DFT results

When gaseous SnBr3I⁺ (doublet, cation of: tribromoiodotin) is calculated with ωB97X-D3(BJ), the largest Br–Sn–I bond angle is 113 deg.